Computed values

## low-cristobalite SiO₂ (101) facet carrying trimethylsilyloxy groups at 2.4/nm² and OH at 2.4/nm², C atom (in a molecule with no bond to the surface; bonded to 3 H and C; C-C 1.53 Å) of intact adsorbed 2,2,6,6-tetramethyl-3,5-heptanedione (enol), adsorption density 0.61 nm⁻²
r2SCAN on r2SCAN+rVV10 geometries results
remark: one of several forms of this termination
Bader charge of C (ground state): -0.05 e
Bader charge of C (with the core hole, counting its charge): -1.13 e
adsorbate's gain of Bader electrons with the core hole (which overstates the charge transfer): 0.05

## cubic InP (F4̄3m), Cr substituting for In, neutral defect with 3 unpaired electrons
PBEsol (partly with r2SCAN force constants) + T-matrix and Boltzmann transport results
remark: the same calculation in r2SCAN missed its lab check; leaves out scattering by the defect's spin or reorientation; rough, as its electronic state depends on the k-points; sensitive to a small gap between the defect's levels
threshold defect concentration (lowering the lattice thermal conductivity at 300 K by 10%): 1e+18 cm⁻³
threshold defect concentration (lowering the lattice thermal conductivity at 300 K by 50%): 1.6e+19 cm⁻³

## the aqueous cleavage of the B-O bond of BF2-OSi(OH)3 (a cluster model of borosilicate glass) by F⁻ with NH4⁺, 3 further explicit waters, etchant at 1 mol/L, its parts already together, associative path
LC-ωPBE-D3(BJ)/SMD//B3LYP-D4 results
remark: this method missed its lab check; the change with temperature is unreliable
log10 of the Eyring rate per bond in s⁻¹ (80 °C, 1 mol/L of preassociated etchant): -3.0

## diamond cubic Si (Fd-3m), C on Si's site next to Te on Si's site, charge +1, spin 1/2, about C3v symmetry, nucleus: Si with 4 Si at 2.35 to 2.36 Å, 5.51 Å from the atom with the most spin, mean of 3 alike
HSE06 hybrid DFT results
remark: sensitive to the k-mesh; the isotropic part lacks core polarization
principal ²⁹Si hyperfine value (smallest in size): -9.31 MHz
principal ²⁹Si hyperfine value (middle in size): -9.69 MHz
principal ²⁹Si hyperfine value (largest in size): -14.5 MHz

## hydroxylated monoclinic HfO2(-111), with 2.3 terminal OH and 2.3 bridging OH per nm², reaction O-InMe2* + H2O → O-InMe(OH)* + CH4 (co-reactant's ligand exchange; following O-H* + InMe3 → O-InMe2* + CH4; the grafted In is bonded to one O and one OH of the surface), 1.31 nm² cell
HSE06-D3(BJ)//r2SCAN+rVV10 results
lowest unoccupied level of the slab (after the step, with any gaseous product gone, relative to vacuum): -1.34 eV

## alpha-Al₂O₃ (R3̄c), complex of Y substituting for Al and a vacancy on the O sublattice, charge +1, spin 1/2, about C1 symmetry, nucleus: O with 4 Al at 1.88 to 2.09 Å, 1.94 Å from the atom with the most spin
HSE06 hybrid DFT results
isotropic ¹⁷O hyperfine coupling a: -18.5 MHz
axial ¹⁷O hyperfine coupling b (A∥ = a + 2b): -4.06 MHz
quadrupole coupling eQVzz/h of ¹⁷O: 1.18 MHz
field-gradient asymmetry η: 0.73
net spin on the atom (in its Voronoi cell): 0.030 electrons
net s spin on the atom (in its PAW sphere): 0.002 electrons

## O vacancy in amorphous In2O3 (in cells of 150 atoms), 16 sites able to capture electrons sampled, EF − E_CBM = 0
HISS results
remark: a learned potential made the glass; not checked against measurements
share of sites whose stable charge is +2: 100 %

## reaction Ir(C2H4)2(Cp)* → Ir(C2H4)(Cp)* + C2H4* on Ir(211)
harmonic transition-state theory on optB88-vdW//rev-vdW-DF2 results
remark: the same calculation in rev-vdW-DF2 missed its lab check on barriers; it probably has a faster way to split; only an estimate, as no saddle converged; further bonds break past the saddle
log10 of the reaction probability per collision from the gas (300 °C): 0.0

## Ca-W co-doped m-HfO₂ (P21/c), 3.12 cat% Ca and 3.12 cat% W, zero stress, one Hf₃₀CaWO₆₄ special quasirandom structure (SQS)
HSE06 hybrid DFT results
remark: not checked against measurements
mean optical permittivity: 4.30

## the gas-phase dissociation IrCp(CO)(thf)⁻ (in loosely held pieces) → IrCp(CO)⁻ + THF, thf: tetrahydrofuran
ωB97M-V//ωB97X-D3(BJ) results
remark: not checked against measurements
dissociation energy at 0 K: 0.41 eV

## reaction Ru(PhEt)(chd)* → Ru(PhEt)* + chd* on Ru(10-15) precovered with 11.8 H per nm², 1.69 nm² cell, PhEt: ethylbenzene, chd: 1,3-cyclohexadiene
harmonic transition-state theory on optB88-vdW//rev-vdW-DF2 results
remark: the same calculation in rev-vdW-DF2 missed its lab check on clean surfaces' barriers; the barrier may be far too high, as the top wasn't joined to the reactant; any barrier to entering the layer is left out; no saddle, as the path falls straight to the products; may be too fast, as any rise to the separated fragments isn't counted
log10 of the reaction probability per collision from the gas (300 °C, if the layer doesn't block it): 0.0

## cleavage of the Si-N bond of Si(OH)₃-N(SiH₃)₂, a silicon nitride model cluster, by H₂O with acetic acid assistance in water, 3 extra explicit H2O, [etchant] = 1 M, associative pathway
PBE0-D3(BJ)/SMD//B3LYP-D4 results
remark: this method missed its lab check; the change with temperature is unreliable; ωB97M-V's Si-N barriers are far below those from measured etch rates
log10 of the Eyring rate per bond in s⁻¹ (80 °C, 1 mol/L of etchant): -0.6

## amorphous Ga-Zn oxide (Ga:Zn = 1:1), Ga atom (bonded to 4 O at 1.83 to 1.88 Å) (the higher in coupling of 2 such), defect-free, quenched sample 3
r2SCAN meta-GGA results
remark: such values missed their lab check; a learned potential made the glass
quadrupole coupling C_Q of ⁷¹Ga: 12.2 MHz
field-gradient asymmetry η: 0.31

## amorphous InGaZnO4 (cooled at 3 K/ps), nearest metal to an H on metal at interstitial H (charge -1)
r2SCAN ΔSCF results
remark: not checked against measurements; a learned potential made the glass; some sites include a lasting rearrangement of the glass; most sites probably have a lower form
scatter (1σ) of the core-level Ga 2p binding-energy shift (over 7 sites where that is Ga): 0.12 eV
scatter (1σ) of the core-level Zn 2p binding-energy shift (over 16 sites where that is Zn): 0.22 eV

## ordered Hf₀.₅Zr₀.₅O₂ (Pc), O self-interstitial, spin state with total moment 0 μB for defect charge +2 and 1 μB for defect charge +1, metastable form of the defect at charge +1
HISS results
remark: a lower electronic state was found; one charge is never the lowest (negative U); the carrier changes its orbital on the way; the host also self-traps holes; such barriers missed their lab check, and real ones can be far lower
classical capture barrier from the configuration-coordinate curves (hole capture at charge +1): 0.18 eV
Marcus capture barrier (hole capture at charge +1): 0.15 eV

## gallium zinc oxide (amorphous, 5 Ga per 1 Zn), Ga atom (bonded to 4 O at 1.81 to 1.90 Å) (the lower in coupling of 2 such), quenched sample no. 7, free of defects
HSE06 on r2SCAN geometries results
remark: such values missed their lab check; a learned potential made the glass
quadrupole coupling C_Q of ⁷¹Ga: -17.7 MHz